{"compound": "Ru3 Sn7", "space_group": "Im-3m, no. 229", "system": "relaxed using the r2SCAN functional", "method": "r2SCAN + SOC", "product ρλ of resistivity and mean free path (constant mean free path) [×10⁻¹⁶ Ω m²]": 27.9}
{"compound": "low-density amorphous InGaZnO4 (4.75 g/cm³)", "system": "In atom (with a share of the trapped electrons; neighbours O at 2.09, 2.13, 2.22 and 2.23 Å; nearest metal In at 2.72 Å; 3.64 Å from the defect) at interstitial H (charge -1; as a hydroxyl; nearest metals Ga at 2.4 Å, Zn at 2.6 Å, In at 2.8 Å, Zn at 3.3 Å and Zn at 3.4 Å)", "method": "LAK on r2SCAN geometries", "remark": "such values missed their lab check, which had only other elements; a learned potential made the glass; metals trap two of the electrons, and in HSE06 such forms are almost never as stable as charge +1; includes a lasting rearrangement of the glass; the sign means little, as η is near 1", "quadrupole coupling C_Q of ¹¹⁵In [MHz]": -265, "field-gradient asymmetry η": 0.97}
{"compound": "CoSi", "space_group": "P213", "system": "free-standing 0.65 nm diameter [100] nanowire, 14 atoms per repeat, as Co7Si7", "method": "r2SCAN", "remark": "partly reconstructed from the ideal cut; magnetic here, unlike the bulk, perhaps spuriously", "largest atomic magnetic moment [μB]": 1.58, "lowest atomic magnetic moment (negative if opposed to the largest) [μB]": -0.05, "net sum of the atomic magnetic moments (per 14-atom cell) [μB]": 6.41}
{"compound": "ZrPdGe", "space_group": "Pnma", "system": "r2SCAN structure, axes b < a < c", "method": "PBEsol + Boltzmann transport with a constant mean free path", "remark": "the same calculation in r2SCAN missed its lab check; its Fermi surface is small, so slight doping could change this greatly", "ordinary weak-field Hall coefficient at 295 K (negative if electron-like) (field along a) [×10⁻¹⁰ m³/C]": -219, "ordinary weak-field Hall coefficient at 295 K (negative if electron-like) (field along b) [×10⁻¹⁰ m³/C]": 80.7, "ordinary weak-field Hall coefficient at 295 K (negative if electron-like) (field along c) [×10⁻¹⁰ m³/C]": 75.5, "ordinary weak-field Hall coefficient at 295 K (negative if electron-like) (averaged over directions) [×10⁻¹⁰ m³/C]": -21.0}
{"compound": "reaction N2* → 2 N* on Ni-terminated δ-Ni2Si(100) (axes b < a < c)", "method": "r2SCAN+rVV10//rev-vdW-DF2", "remark": "not checked against measurements", "reaction energy (each species adsorbed separately) [eV]": 0.86}
{"compound": "CH2OH* → CH2* + OH* over the Si-terminated (011) facet of RhSi (MnP-type structure, b < a < c)", "method": "r2SCAN+rVV10//rev-vdW-DF2", "remark": "the same calculation in rev-vdW-DF2 missed its lab check", "activation barrier from the adsorbed reactant [eV]": 0.39}
{"compound": "elementary step CH3CH(CH3)NC(CH3)NC(CH2)CH3* → CH3CH(CH3)NC(CH3)NC(CH)CH3* + H* at the Al/Ni-terminated (110) surface of NiAl", "method": "r2SCAN+rVV10//rev-vdW-DF2", "remark": "not checked against measurements", "reaction energy (each species adsorbed separately) [eV]": -0.23}
{"compound": "180° domain wall parallel to (31-40) in BN (wurtzite, P6_3mc)", "system": "array of kinks spaced 3.5 cells apart on an IDB*, wall moves as the kinks move, +2% equibiaxial strain in the (0001) plane", "method": "LDA on r2SCAN+rVV10 geometries", "remark": "not checked against measurements", "wall energy [mJ/m²]": 877.4, "barrier for the whole wall to move one step [mJ/m²]": 455.5}
{"compound": "GaAs", "space_group": "F-43m", "system": "C on As's site at the As core of the 90° Shockley partial, Burgers vector 1/6⟨112⟩, line along ⟨110⟩, glide plane (111), core structure: glide set, with the double-period reconstruction, one defect per 16.0 Å of line", "method": "r2SCAN", "remark": "this method missed its lab check in Si; includes the potential of a charged line, which depends on the cell", "binding energy to the dislocation (positive if they attract, Fermi level 0.2 eV above the valence band) [eV]": 0.84, "binding energy to the dislocation (positive if they attract, Fermi level 0.82 eV above the valence band) [eV]": 0.84}
{"compound": "the product complex of the gas-phase ligand exchange Pt(CH2CHCH2)2 + SiH2Cl2 → Pt(CH2CHCH2)Cl + SiH2ClCH2CHCH2", "system": "singlet", "method": "ωB97X-D3(BJ)", "Pt-C distance (bond that the reaction breaks) [Å]": 2.19, "Pt-C Mayer bond order (bond that the reaction breaks)": 1.05, "Si-Cl distance (bond that the reaction breaks) [Å]": 3.93, "Si-Cl Mayer bond order (bond that the reaction breaks)": 0.00, "Pt-Cl distance (bond that the reaction forms) [Å]": 2.33, "Pt-Cl Mayer bond order (bond that the reaction forms)": 0.76}
{"compound": "Ru(0001), with a quarter layer of O in hcp hollows (2×2)", "system": "surface Ru atom (bonded to 9 Ru, and to Cl of the adsorbate; 1.2 Å below the adsorbate-free surface's top heavy atom; one of 4 alike) beside reacted MoCl5 (split into Cl4Mo (on Ru) and Cl (on Ru)), coverage 0.99 per nm²", "method": "PBEsol ΔSCF on r2SCAN+rVV10 geometries", "remark": "its lab check passed, but had no case like this; other products may be lower", "core-level Ru 3d5/2 binding energy (from the Fermi level, calibrated to one measured line) [eV]": 279.64, "core-level Ru 3d5/2 binding-energy shift (relative to the substrate's own line) [eV]": -0.35}
{"compound": "Al2 Au1", "space_group": "Fm-3m, no. 225", "system": "V_Au–H complex", "method": "RPBE on rescaled r2SCAN geometries", "remark": "not checked against measurements", "log10 of the vacancies per host atom needed to trap half of the H (100 °C)": -12.6, "log10 of the vacancies per host atom needed to trap half of the H (400 °C)": -7.1, "log10 of the vacancies per host atom needed to trap half of the H (800 °C)": -4.6}
{"compound": "Te1 Zr3", "space_group": "I-4, no. 82", "system": "relaxed using the r2SCAN functional", "method": "PBEsol + Boltzmann transport with a constant relaxation time", "remark": "the same calculation in r2SCAN missed its lab check on Hall coefficients for a constant mean free path", "ordinary weak-field Hall coefficient at 295 K (negative if electron-like) (field along a) [×10⁻¹⁰ m³/C]": -7.25, "ordinary weak-field Hall coefficient at 295 K (negative if electron-like) (field along c) [×10⁻¹⁰ m³/C]": 8.73, "ordinary weak-field Hall coefficient at 295 K (negative if electron-like) (averaged over directions) [×10⁻¹⁰ m³/C]": -1.93}
{"compound": "SnP3", "space_group": "R-3m", "system": "r2SCAN structure", "method": "PBEsol", "ballistic conductance per area (across the (0001) plane) [×10¹⁵ S/m²]": 0.341, "ballistic conductance per area (across the (10-10) plane) [×10¹⁵ S/m²]": 0.250, "ballistic conductance per area (across the (11-20) plane) [×10¹⁵ S/m²]": 0.255, "ballistic conductance per area (across the (10-11) plane) [×10¹⁵ S/m²]": 0.263}
{"compound": "In2O3 (amorphous)", "system": "O atom (bonded to 4 In; 3.57 Å from the defect) at interstitial H (charge -1; as H on metal; nearest metals In at 1.9 Å, In at 2.0 Å, In at 2.9 Å, In at 3.0 Å and In at 3.2 Å)", "method": "r2SCAN", "remark": "such values missed their lab check; a learned potential made the glass; usually not the lowest form at this charge", "quadrupole coupling C_Q of ¹⁷O [MHz]": 2.78, "field-gradient asymmetry η": 0.22}
{"compound": "quartz (SiO2)", "space_group": "P3_221, no. 154", "system": "P substitutional on Si, overall spin moment 0 μB when the defect charge is +1, 1 μB when it is 0", "method": "r2SCAN", "remark": "one charge is never the lowest (negative U); such barriers missed their lab check, and real ones can be far lower", "classical capture barrier from the configuration-coordinate curves (hole capture at charge 0) [eV]": 0.47}